| compound | space group | system | method | remark | result |
|---|---|---|---|---|---|
| monoclinic AsP3 | Cm, No. 8 | - | DFT-HSE06 | - | electronic permittivity 8.87; refractive index 2.98; birefringence 0.951; reflectance below the gap 0.247; electronic polarisability 15.6 Å³ per formula unit |
| orthorhombic Sr2Sn | Pnma, No. 62 | mobile electrons | r2SCAN+SOC | The undoped crystal's own electrons and holes change the coefficient by 10 μV/K or more up to 10¹⁸ per cm³ at 600 K and up to 10¹⁹ at 900 K, and the second set's often at heavier doping and lower temperature too. Those values hang on the gap, and on giving electrons and holes the same relaxation time. r2SCAN usually makes a gap too narrow. HSE06 gives these bands a gap of 0.57 eV | Seebeck coefficient at 900 K (doping 1e+18 per cm³) -261 μV/K; Seebeck coefficient at 900 K (doping 1e+19 per cm³) -342 μV/K; Seebeck coefficient at 900 K (doping 1e+20 per cm³) -220 μV/K; Seebeck coefficient at 900 K (doping 1e+21 per cm³) -102 μV/K |
| rhombohedral CsDyS2 | R-3m, No. 166 | mobile electrons | DFT-HSE06 | - | highest power factor over relaxation time (300 K) 11 ×10¹⁰ W/(m K² s); highest power factor over relaxation time (600 K) 30 ×10¹⁰ W/(m K² s); highest power factor over relaxation time (900 K) 55 ×10¹⁰ W/(m K² s) |
| monoclinic CaZn2F6 | C2/m, No. 12 | mobile electrons | HSE06+SOC | - | Seebeck coefficient at 600 K (doping 1e+18 per cm³) -506 μV/K; Seebeck coefficient at 600 K (doping 1e+19 per cm³) -310 μV/K; Seebeck coefficient at 600 K (doping 1e+20 per cm³) -133 μV/K |
| rhombohedral YBiMg2O6 | R3, No. 146 | hole-type charge carriers | r2SCAN+SOC | The holes are so heavy that they may hop rather than move in bands, which the calculation assumes | Seebeck coefficient at 900 K (doping 1e+18 per cm³) 911 μV/K; Seebeck coefficient at 900 K (doping 1e+19 per cm³) 713 μV/K; Seebeck coefficient at 900 K (doping 1e+20 per cm³) 514 μV/K; Seebeck coefficient at 900 K (doping 1e+21 per cm³) 316 μV/K |
| α-calcium digermanide | - | - | HSE06+SOC | - | undoped conductivity over relaxation time (300 K) 52 ×10¹⁸ per Ω m s; undoped conductivity over relaxation time (600 K) 53 ×10¹⁸ per Ω m s; undoped conductivity over relaxation time (900 K) 56 ×10¹⁸ per Ω m s |
| monoclinic CsReOF6 | P2_1/c, No. 14 | - | DFT-r2SCAN | - | strongest infrared line 591 cm-1; strongest infrared line's intensity 400 km/mol; total infrared intensity 1741 km/mol; highest polar longitudinal frequency 1052 cm-1 |
| orthorhombic PbHfS3 | Pnma, No. 62 | - | DFT-r2SCAN | - | electronic permittivity 7.60; ionic permittivity 16.4; refractive index 2.76; birefringence 0.272; reflectance below the gap 0.219; electronic polarisability 19.9 Å³ per formula unit |
| monoclinic BaMg3Sn2 | C2/m, No. 12 | - | HSE06+SOC | - | undoped Seebeck coefficient with scattering by density of states (300 K) 14 μV/K; undoped Seebeck coefficient with scattering by density of states (600 K) 23 μV/K; undoped Seebeck coefficient with scattering by density of states (900 K) 27 μV/K |
| tetragonal ordered Hf0.5Ti0.5N | P4/mmm, No. 123 | - | DFT-r2SCAN | - | superconducting temperature at other mu star (0.10) 19 K; superconducting temperature at other mu star (0.16) 13 K |
| Ba2ZnB6O12 | P-1 | holes | r2SCAN+SOC | - | Seebeck coefficient at 300 K (doping 1e+18 per cm³) 661 μV/K; Seebeck coefficient at 300 K (doping 1e+19 per cm³) 462 μV/K; Seebeck coefficient at 300 K (doping 1e+20 per cm³) 263 μV/K; Seebeck coefficient at 300 K (doping 1e+21 per cm³) 59 μV/K |
| ThPtIn | P-62m | - | PBEsol+SOC | - | phonon energy below which half of the resistivity at 77 K lies 9.0 meV |